First-principles data

W3Ge2Si4 [C2/m], (010) surface, 6.8 Å film
functional: PET-MAD-S 1.6 (machine-learned potential)
surface energy per unit area: 2.0 J m⁻²

Al [Fm-3m], (001) surface, 10.1 Å film
functional: LDA
surface energy per unit area: 1.1 J m⁻²
experiment: Al (Fm-3m): mean surface energy 1.14 J/m² (in ultra high vacuum or helium)